Simulation summary

compound, symmetry, case, functional, remark, ²⁹Si principal hyperfine coupling constant (smallest in magnitude) [MHz], ²⁹Si A-tensor principal component of second-largest magnitude [MHz], ²⁹Si HF tensor principal value A_ii (largest in magnitude) [MHz]
diamond cubic silicon, "Fd-3m, cubic", "N interstitial complexed with a C interstitial, charge 0, spin 1/2, about Cs symmetry, nucleus: Si with 4 Si at 2.33 to 2.36 Å, 3.15 Å from the atom with the most spin, mean of 2 alike", HSE06, the isotropic part lacks core polarization, -30.6, -31.8, -45.0
β-silicon nitride, -, "C replacing Si, charge -1, spin 1/2, about C1 symmetry, nucleus: Si with 4 N at 1.72 to 1.74 Å, 2.52 Å from the atom with the most spin", HSE06, this charge is never the stable one; the isotropic part lacks core polarization, -59.0, -59.3, -69.6